DFT results

Q: What does r2SCAN give for ZrNiGe (space group Pnma)?
A: The density of states within about 0.4 eV of the Fermi level is 0.429 states/eV per atom.

Task: estimate the PBEsol+SOC result for Al2CoMnPd2Ti2 (space group P-4m2) (remark: doubtful).
Answer: largest spin moment on one atom 0.172 μB

Task: estimate the HISS result for VNi intermetallic (space group P4/mmm).
Answer: elastic Debye temperature 504.8 K

Q: What does MN12-SX give for Al2O4Zn spinel (space group Fd-3m) (sheared by +1.5% between the [001] and [110] axes)?
A: The computed band gap is 5.9 eV.

Q: What does HSE06 give for Fe3Al2Si4 (iron aluminum silicide) (space group Cmcm)?
A: The computed band gap is 0.0 eV.

Q: What does PBEsol give for Pt3Mn4 intermetallic (space group R3) (remark: not the ground state; doubtful: the cells may be in different spin or electronic states, so their differences needn't come from the stated change)?
A: The lattice constant a is 7.178 Å, the lattice constant c is 6.670 Å, the density is 13.48 g/cm³, the mean distance to the nearest neighbour is 2.663 Å, the shortest distance from Pt to its first shell of neighbours is 2.652 Å and the longest distance from Pt to its first shell of neighbours is 2.787 Å.

Q: What does rev-vdW-DF2 give for WTa2S4Se2 (space group P-6m2) (-4.5% biaxial strain in the (0001) plane)?
A: The density of states within about 0.2 eV of the Fermi level is 0.551 states/eV per atom, the energy relative to the unstrained cell is 68.00 meV/atom and the mean in-plane stress, positive in tension is -12.95 GPa.

Q: What does PBEsol+SOC give for KNp2Se6 (potassium neptunium selenide) (space group Immm)?
A: The net moment is 0.6 μB/atom.

Task: estimate the LAK result for CaZn5O6 (calcium zinc oxide) (space group P3m1).
Answer: mean electron mass 0.26 m_e

Q: What does MACE-MPA-0 (machine-learned potential) give for CoRhCl6 (cobalt rhodium chloride) (space group R-3) (at p = 3 GPa)?
A: The volume is 18 Å³/atom.

Q: What does HSE06 give for Al3As6Ga4P (space group R3m)?
A: The computed band gap is 1.8 eV.

Task: estimate the HSE06 result for S2Sc2Se (space group Immm) (sheared by +1.5% between the [001] and [100] axes).
Answer: computed band gap 2.2 eV

Task: estimate the r2SCAN result for In3Se4 (indium selenide) (space group R-3m) (at p = 3 GPa).
Answer: density of states within about 0.2 eV of the Fermi level 0.151 states/eV per atom

Task: estimate the DD-RSH-CAM result for Mg2HgZnS4 (magnesium mercury zinc sulfide) (space group Cm).
Answer: computed smallest direct gap 2.954 eV and median energy of the optical transitions 7.968 eV

Task: estimate the SCAN result for chalcopyrite AgGaS2 (space group I-42d).
Answer: computed smallest direct gap 1.449 eV
Experiment gives AgGaS2 (I-42d) a band gap of 2.7 eV (chalcopyrite, 298 K).

Q: What does BEEF-vdW give for PSnTe3 (space group Pm) (Pm-type order, 67% pairs of dissimilar atoms)?
A: The density of states within about 0.4 eV of the Fermi level is 0.360 states/eV per atom.

Q: What does r2SCAN give for BiGeSe2Y4 (space group P2/m)?
A: The volume is 26 Å³/atom.

Task: estimate the r2SCAN result for TaWIr3Co3 intermetallic (space group Amm2) (at p = 20 GPa).
Answer: volume 13 Å³/atom

Task: estimate the TASK result for ZnPbH6 (zinc lead hydride) (space group R-3m) (at the lattice parameters of NiPbH6).
Answer: density of states within about 0.2 eV of the Fermi level 0.161 states/eV per atom

Task: estimate the vdW-DF2 result for MnB4 (manganese boride) (space group Pnnm).
Answer: density of states within about 0.2 eV of the Fermi level 0.174 states/eV per atom, spin polarisation near the Fermi level -24.74 % and largest spin moment on one atom 0.540 μB

Task: estimate the r2SCAN result for Ta2WRu4Co intermetallic (space group C2/m).
Answer: volume 15 Å³/atom

Q: What does r²SCAN+rVV10 give for HfH4 (space group C2/c) (at 2 GPa)?
A: The computed band gap is 0.0 eV.

Q: What does TM give for Ba2Cu6In intermetallic (space group P-3m1)?
A: The reflectance at 589 nm is 62.34 %, the refractive index at 589 nm is 2.121, the extinction coefficient at 589 nm is 3.576, the refractive index at 193 nm is 1.024 and the extinction coefficient at 193 nm is 1.518.

Task: estimate the HSE06+D3 result for InGa7Te3Se5 (space group P3m1) (+3% biaxial strain in the (0001) plane).
Answer: computed smallest direct gap 0.640 eV, energy relative to the unstrained cell 13.93 meV/atom and mean in-plane stress, positive in tension 2.649 GPa